DFT results

Compound; Symmetry; Functional; Result
CuGaSiSe4; I-4, no. 82; DFT (r2SCAN); "stiffness coefficient c11 69.4 GPa; stiffness coefficient c12 23.2 GPa; stiffness coefficient c13 38.8 GPa; stiffness coefficient c33 70.5 GPa; stiffness coefficient c44 40.5 GPa; stiffness coefficient c66 30.6 GPa"
Ba2AgRuO6; Pmmn, no. 59; DFT (r2SCAN); ρ 6.75 g/cm³
Li2PbCeBr8; P-1, no. 2; r2SCAN+rVV10; "main component Vzz of the EFG tensor at Ce 7.93 ×10²¹ V/m²; η of the EFG at Ce 0.50"
C13H20O6S; P-1, no. 2; r2SCAN+rVV10; "H–O nearest-neighbor distance 0.97 Å; C–H nearest-neighbor distance 1.09 Å; C–O nearest-neighbor distance 1.22 Å; O–S nearest-neighbor distance 1.45 Å; C–C nearest-neighbor distance 1.51 Å"